We ran PBEsol on the band of the Si-O stretch of OH bonded to Si (mixed with the bend of OH bonded to Si; motion of the slab's own bonds; the highest in wavenumber of 3 such; one mode per cell) at the reacting site after the step O-HfBr3* + H → O-HfBr2* + HBr (earlier: HfBr4 binds at O-H and loses Br as HBr) on α-cristobalite SiO2(101) with 4.9 single silanols per nm² (1.6 nm² cell) (remark: not checked against measurements; the product may have lower forms) and found that its infrared intensity I_⊥ (per cell, field perpendicular to the surface plane) is 5.4 km/mol.